{"compound": "Ti2Pt", "space_group": "I4/mmm", "system": "Ag substituting for Pt, 1 in 9", "method": "HSE06 hybrid DFT", "energy of substitution [eV]": 2.39}
{"compound": "ullmannite-type IrBiTe(001) surface", "system": "9.8 Å thick", "method": "HSE06 hybrid DFT", "remark": "doubtful: it includes the strain energy of another functional's geometry", "surface formation energy [J m⁻²]": 0.91}
{"compound": "tetragonal AlBAs2(100) surface", "space_group": "P-4m2", "system": "9.1 Å thick", "method": "DFT-LDA", "remark": "doubtful: the gap is so narrow that the bands may be crossed or inverted", "calculated bandgap [eV]": 0.02}
{"compound": "monoclinic Pb2PdCl6", "space_group": "P2_1/c", "method": "HSE06 hybrid DFT", "calculated minimum direct band gap [eV]": 3.170}